Simulation summary

adsorbate-free anatase TiO2(101), ordered monolayer of the carboxylic acid C13H23F3O2 (R-COOH → RCOO* + H*, R = 12,12,12-trifluorododecyl, H* on a surface anion), molecular coverage 3.88 nm⁻², 3 per periodic cell
functional: BEEF-vdW on rev-vdW-DF2 geometries
remark: not checked against measurements; protons moved, so the layer isn't quite the equation's product
reaction energy per molecule (from the uncoated surface and the gas, negative if favourable): -1.73 eV

bare rutile GeO2(110), ordered monolayer of the sulfonic acid C6H6O3S (R-SO3H → RSO3* + H*, R = phenyl, H* on a surface anion), 2.8 molecules per nm², 1 per cell
functional: BEEF-vdW on rev-vdW-DF2 geometries
remark: not checked against measurements; sensitive to the slab's thickness
reaction energy per molecule (from the uncoated surface and the gas, negative if favourable): -2.00 eV

bare (100) surface of TiN, ordered monolayer of the phosphonic acid C7H9O3P (R-PO(OH)2 → RPO3H* + ½ H2, R = benzyl), molecular coverage 4.48 nm⁻², 2 per periodic cell
functional: optB88-vdW on rev-vdW-DF2 geometries
remark: not checked against measurements
reaction energy per molecule (from the uncoated surface and the gas, negative if favourable): -3.75 eV

bare monoclinic ZrO2(-111), ordered monolayer of the phosphonic acid C6H2F5O3P (R-PO(OH)2 → RPO3H* + H*, R = pentafluorophenyl, H* on a surface anion), 3.38 molecules per nm², 3 per cell
functional: rev-vdW-DF2
remark: not checked against measurements; protons moved, so the layer isn't quite the equation's product
reaction energy per molecule (from the uncoated surface and the gas, negative if favourable): -3.37 eV
reaction energy per area (from the uncoated surface and the gas, negative if favourable): -11.4 eV/nm²

bare (10-10) surface of AlN, ordered monolayer of the thiol C12H10S (R-SH → RS* + H*, R = biphenyl-4-yl, H* on a surface anion), molecular coverage 4.32 nm⁻², 2 per periodic cell
functional: r2SCAN+rVV10 on rev-vdW-DF2 geometries
remark: not checked against measurements
reaction energy per molecule (from the uncoated surface and the gas, negative if favourable): -3.82 eV

clean Ta(110), ordered monolayer of the amine C4H11N (R-NH2 → RNH2*, R = butyl), molecular coverage 5.21 nm⁻², 2 per periodic cell
functional: BEEF-vdW on rev-vdW-DF2 geometries
remark: not checked against measurements
reaction energy per molecule (from the uncoated surface and the gas, negative if favourable): -0.83 eV
work function of the uncoated surface: 5.01 eV

clean Cu(110), ordered monolayer of the amine C4H11N (R-NH2 → RNH2*, R = butyl), molecular coverage 5.58 nm⁻², 1 per periodic cell
functional: BEEF-vdW on rev-vdW-DF2 geometries
remark: not checked against measurements; a thicker slab binds a little more weakly
reaction energy per molecule (from the uncoated surface and the gas, negative if favourable): -0.64 eV

bare β-Mo2N(001), ordered monolayer of the amine C8H19N (R-NH2 → RNH2*, R = octyl), 3.69 molecules per nm², 2 per cell
functional: r2SCAN+rVV10 on rev-vdW-DF2 geometries
remark: not checked against measurements; r2SCAN+rVV10's magnetism here may be an artefact; the uncoated surface has a lower, rebuilt form
reaction energy per molecule (from the uncoated surface and the gas, negative if favourable): -1.85 eV

bare SnO2(110) in the rutile structure, ordered monolayer of the phosphonic acid C8H19O3P (R-PO(OH)2 → RPO3H* + H*, R = octyl, H* on a surface anion), molecular coverage 3.11 nm⁻², 2 per periodic cell
functional: optB88-vdW on rev-vdW-DF2 geometries
remark: not checked against measurements; sensitive to the slab's thickness; a proton has passed between the heads, so the equation gives their average form
reaction energy per molecule (from the uncoated surface and the gas, negative if favourable): -4.23 eV

bare Au(111), ordered monolayer of the carboxylic acid C12H22O2 (R-COOH → RCOO* + ½ H2, R = undec-10-enyl), 4.58 molecules per nm², 1 per cell
functional: r2SCAN+rVV10 on rev-vdW-DF2 geometries
remark: not checked against measurements; without the herringbone reconstruction
reaction energy per molecule (from the uncoated surface and the gas, negative if favourable): -0.63 eV
work function of the uncoated surface: 5.25 eV

bare wurtzite ZnO(10-10), ordered monolayer of the amine C8H19N (R-NH2 → RNH2*, R = octyl), 4.47 molecules per nm², 3 per cell
functional: r2SCAN+rVV10 on rev-vdW-DF2 geometries
remark: not checked against measurements
reaction energy per molecule (from the uncoated surface and the gas, negative if favourable): -2.00 eV

bare Pt(111), ordered monolayer of the phosphonic acid C18H39O3P (R-PO(OH)2 → RPO3H* + ½ H2, R = octadecyl), 3.75 molecules per nm², 1 per cell
functional: r2SCAN+rVV10 on rev-vdW-DF2 geometries
remark: not checked against measurements
reaction energy per molecule (from the uncoated surface and the gas, negative if favourable): -2.55 eV
work function of the uncoated surface: 5.84 eV

bare RuAl(110), ordered monolayer of the phosphonic acid C8H19O3P (R-PO(OH)2 → RPO3* + H2, R = octyl), 3.19 molecules per nm², 2 per cell
functional: BEEF-vdW on rev-vdW-DF2 geometries
remark: not checked against measurements; r2SCAN+rVV10's magnetism here may be an artefact; the molecules pull a cation off the surface, and may etch it
reaction energy per molecule (from the uncoated surface and the gas, negative if favourable): -2.68 eV

clean Ir(111), ordered monolayer of the phosphonic acid C11H25O4P (R-PO(OH)2 → RPO3H* + ½ H2, R = 11-hydroxyundecyl), molecular coverage 4.49 nm⁻², 2 per periodic cell
functional: BEEF-vdW on rev-vdW-DF2 geometries
remark: not checked against measurements; a thicker slab probably binds a little more strongly
reaction energy per molecule (from the uncoated surface and the gas, negative if favourable): -1.51 eV

bare tetragonal SrTiO3(001), SrO-ended, ordered monolayer of the carboxylic acid C11H5F17O2 (R-COOH → RCOO* + H*, R = 1H,1H,2H,2H-perfluorodecyl, H* on a surface anion), molecular coverage 2.2 nm⁻², 2 per periodic cell
functional: rev-vdW-DF2
remark: not checked against measurements
reaction energy per molecule (from the uncoated surface and the gas, negative if favourable): -2.95 eV
reaction energy per area (from the uncoated surface and the gas, negative if favourable): -6.5 eV/nm²

clean Al(111), ordered monolayer of the phosphonic acid C12H27O3P (R-PO(OH)2 → RPO3* + H2, R = dodecyl), molecular coverage 4.84 nm⁻², 1 per periodic cell
functional: optB88-vdW on rev-vdW-DF2 geometries
remark: not checked against measurements; a thicker slab binds a little more weakly; the molecules pull a cation off the surface, and may etch it
reaction energy per molecule (from the uncoated surface and the gas, negative if favourable): -5.68 eV

Si(111), with one OH on each top Si atom, ordered monolayer of the aminosilane C10H17NSi (O-H* + R-SiMe2(NMe2) → O-SiMe2R* + HNMe2, R = phenyl), molecular coverage 3.13 nm⁻², 2 per periodic cell
functional: BEEF-vdW on rev-vdW-DF2 geometries
remark: not checked against measurements; includes a rearrangement of the surface
reaction energy per molecule (from the uncoated surface and the gas, negative if favourable): -0.25 eV

bare Mo(110), ordered monolayer of the phosphonic acid C6H2F5O3P (R-PO(OH)2 → RPO3H* + ½ H2, R = pentafluorophenyl), 2.86 molecules per nm², 1 per cell
functional: r2SCAN+rVV10 on rev-vdW-DF2 geometries
remark: not checked against measurements
reaction energy per molecule (from the uncoated surface and the gas, negative if favourable): -3.21 eV
work function of the uncoated surface: 4.76 eV

hydroxylated α-Al2O3(0001) surface with 15.3 bridging OH groups per nm², ordered monolayer of the silanetriol C11H27NO3Si (O-H* + R-Si(OH)3 → O-Si(OH)2R* + H2O, R = 11-aminoundecyl), molecular coverage 5.11 nm⁻², 1 per periodic cell
functional: r2SCAN+rVV10 on rev-vdW-DF2 geometries
remark: not checked against measurements; the silanes aren't cross-linked
reaction energy per molecule (from the uncoated surface and the gas, negative if favourable): -0.92 eV

clean Ag(111), ordered monolayer of the amine C4H11N (R-NH2 → RNH2*, R = butyl), molecular coverage 4.63 nm⁻², 1 per periodic cell
functional: BEEF-vdW on rev-vdW-DF2 geometries
remark: not checked against measurements
reaction energy per molecule (from the uncoated surface and the gas, negative if favourable): -0.44 eV
work function of the uncoated surface: 4.64 eV

clean W(110), ordered monolayer of the carboxylic acid C13H26O2 (R-COOH → RCOO* + ½ H2, R = dodecyl), molecular coverage 4.72 nm⁻², 1 per periodic cell
functional: rev-vdW-DF2
remark: not checked against measurements; a carboxylate has bent over, and binds through its carbon too
reaction energy per molecule (from the uncoated surface and the gas, negative if favourable): -3.16 eV
reaction energy per area (from the uncoated surface and the gas, negative if favourable): -14.9 eV/nm²

clean Ni(111), ordered monolayer of the alcohol C4H10O (R-OH → RO* + ½ H2, R = butyl), molecular coverage 4.81 nm⁻², 1 per periodic cell
functional: r2SCAN+rVV10 on rev-vdW-DF2 geometries
remark: not checked against measurements
reaction energy per molecule (from the uncoated surface and the gas, negative if favourable): -1.25 eV
work function of the uncoated surface: 5.00 eV

bare (10-10) surface of GaN, ordered monolayer of the carboxylic acid C8H8O2 (R-COOH → RCOO* + H*, R = benzyl, H* on a surface anion), molecular coverage 4.06 nm⁻², 2 per periodic cell
functional: optB88-vdW on rev-vdW-DF2 geometries
remark: not checked against measurements
reaction energy per molecule (from the uncoated surface and the gas, negative if favourable): -3.79 eV

Ge(111) with every atop Ge site capped by one H atom, ordered monolayer of the alkene C12H7F17 (Ge-H* + R-CH=CH2 → Ge-CH2CH2R*, R = 1H,1H,2H,2H-perfluorodecyl), molecular coverage 2.89 nm⁻², 2 per periodic cell
functional: optB88-vdW on rev-vdW-DF2 geometries
remark: not checked against measurements
reaction energy per molecule (from the uncoated surface and the gas, negative if favourable): -2.46 eV